DFT results

Q: What does rev-vdW-DF2 give for Ir(cyclo[C(CH2)CHCHCHCH])(cod) adsorbed on Ir(211) (cod: 1,5-cyclooctadiene)?
A: The shortest bond from adsorbate Ir to surface Ir is 2.69 Å, the shortest bond from adsorbate C to surface Ir is 2.09 Å, the longest Ir-C bond length within the adsorbate is 2.24 Å and the longest C-C bond length within the adsorbate is 1.54 Å.